r2SCAN+rVV10 gives single-layer phosphorene in contact with cadmium(0001) a unrelaxed work of separation of 0.549 J/m², a spacing of 3.17 Å, a work function of the contact of 3.91 eV and a change of vacuum level on adding the sheet of 0.450 eV.
r2SCAN+rVV10 predicts that single-layer zirconium disulfide in contact with cobalt(0001) has a unrelaxed work of separation of 1.42 J/m², a spacing of 2.01 Å, a work function of the contact of 5.12 eV and a change of vacuum level on adding the sheet of 0.0802 eV.
r2SCAN+rVV10 with HSE06 band edges gives the xenon(100) (Fm$\bar{3}$m)/phosphorus(010) (Cmce) heterojunction a valence offset (film less substrate) of -3.36 eV and a conduction offset (film less substrate) of 3.22 eV.
r2SCAN+rVV10 with HSE06 band edges gives the calcium carbonate (0001) (R$\bar{3}$c)/dicalcium silicide (100) (Pnma) heterojunction a valence offset (film less substrate) of -5.35 eV and a conduction offset (film less substrate) of 1.11 eV.
r2SCAN+rVV10 predicts that niobium diarsenide (20$\bar{1}$) (C2/m) on a calcium cyanamide (01$\bar{1}$2) (R$\bar{3}$m) substrate, lattice match 2 has a shortest distance across of 2.02 Å and an interface dipole of 1.41 eV.
r2SCAN+rVV10 gives titanium carbide (100) (Fm$\bar{3}$m) on a lanthanum phosphide (100) (Fm$\bar{3}$m) substrate (remark: this method failed a lab check: work of separation) a work of separation of 1.26 J/m².
r2SCAN+rVV10 with HSE06 band edges gives a film of YCu$_{5}$(11$\bar{2}$1) (P6/mmm) on alumina(100) (C2/m) (remark: this method failed a lab check: a barrier's change between two metals on one substrate) an electron barrier of 2.00 eV and a hole barrier of 4.64 eV.
r2SCAN+rVV10 predicts that magnesium(10$\bar{1}$0) (P6$_{3}$/mmc) on a SrCaSn(101) (Pnma) substrate, lattice match 2 has a shortest distance across of 2.91 Å and an interface dipole of 1.02 eV.
r2SCAN+rVV10 predicts that Fm-3m Al(111) on C2/c Bi2Ti4O11(20-1), fit 3 has a shortest distance across of 1.75 Å and an interface dipole of -0.108 eV.
r2SCAN+rVV10 gives Pt3Sn(111) on Ta2O5(100) (B-type pentoxide structure) (remark: this method failed a lab check: a work of adhesion's change between two substrates) a work of separation of 1.00 J/m², a work of adhesion (at most twice the metal's surface energy) of 1.00 J/m² and a contact angle of 114 degrees.
r2SCAN gives the scandium/AlGaAs$_{2}$(110) interface an interface energy of -2.23 J/m².
r2SCAN+rVV10 with HSE06 band edges gives P63/mmc GaS(0001) on Fm-3m MgS(100) a valence offset (film less substrate) of -0.155 eV and a conduction offset (film less substrate) of -1.71 eV.